Within MS-B86bl, zirconium incorporated on the tantalum sublattice (Zr_{Ta}) in cubic ScTaFe4 in F-43m (1 in 4) is found to have a DOS within ~0.4 eV of EF of 0.652 states/eV per atom, a near-EF spin polarization of -2.48 %, a M_tot per cell of 26.74 Bohr magnetons and a largest single-site spin moment (m_max) of 2.094 Bohr magnetons.

Within optPBE-vdW, a neutral missing aluminum atom (v_{Al}) (site 3 of 3) in tetragonal Rh4PtAl5 in P4/mmm (40-atom cell) is found to have a DOS within ~0.4 eV of EF of 0.298 states/eV per atom.

Within r2SCAN+D3(BJ)-ATM+SOC, cubic Ta3W5 in Im-3m is found to have a DOS within ~0.4 eV of EF of 0.537 states/eV per atom and a mixing energy relative to W and Ta in the Im-3m structure of -104.3 meV per atom.

Within HISS, 2H-NbSe2 in P63/mmc is found to have a DOS within ~0.4 eV of EF of 0.601 states/eV per atom.

Within vdW-DF-cx, hexagonal HfIr6Si4 in P-6m2 is found to have a DOS within ~0.4 eV of EF of 0.387 states/eV per atom.

Palladium incorporated on the aluminum sublattice (Pd_{Al}) in cubic V3Al in Pm-3n (1 in 8) was studied in r²SCAN, where its DOS within ~0.4 eV of EF equals 1.233 states/eV per atom, its near-EF spin polarization equals -5.69 % and its largest single-site spin moment (m_max) equals 0.323 Bohr magnetons.

Within HSE, zinc incorporated on the aluminum sublattice (Zn_{Al}) in hexagonal Al2C in P63/mmc (1 in 36) is found to have a DOS within ~0.4 eV of EF of 0.071 states/eV per atom.

Within LDA, tetragonal V2MoSi2 in P4/mbm is found to have a DOS within ~0.4 eV of EF of 0.845 states/eV per atom.

A neutral platinum-on-hafnium antisite defect (Pt_{Hf}) in cubic ScHfPtPd in F-43m (32-atom cell) was studied in r2SCAN+SOC, where its DOS within ~0.4 eV of EF equals 0.583 states/eV per atom.

Within SOGGA, rhombohedral Ti5Ru2C3 in R-3m is found to have a DOS within ~0.4 eV of EF of 0.556 states/eV per atom.

Cadmium incorporated on the gallium sublattice (Cd_{Ga}) in rhombohedral Cr3GaN in R-3m (1 in 7) was studied in r2SCAN+SOC, where its DOS within ~0.4 eV of EF equals 0.940 states/eV per atom.

Sulfur incorporated on the bromine sublattice (S_{Br}) (site 3 of 4) in rhombohedral Sc7CBr12 in R3 (1 in 24) was studied in rev-vdW-DF2, where its DOS within ~0.4 eV of EF equals 0.431 states/eV per atom.

Within AM05, zinc incorporated on the gallium sublattice (Zn_{Ga}) in orthorhombic Sc5Ga2Te in Fmmm (1 in 8) is found to have a DOS within ~0.4 eV of EF of 1.162 states/eV per atom.

tetragonal Sc4ZrZn in P4/mmm was studied in LDA, where its DOS within ~0.4 eV of EF equals 1.377 states/eV per atom.

Within r2SCAN-L, orthorhombic MgPtP in Pmc21 is found to have a DOS within ~0.4 eV of EF of 0.230 states/eV per atom.

Within WC, Rb substituting for Ba in BaAg3In4 in P4/mmm (1 in 4) is found to have a DOS within ~0.4 eV of EF of 0.425 states/eV per atom.